Computed values

crystal & space group & method & cell volume per atom [Å3/atom] \\
\hline
Na2BaSrSb2 & P-4m2 & r²SCAN+D3(BJ) & 38.4 \\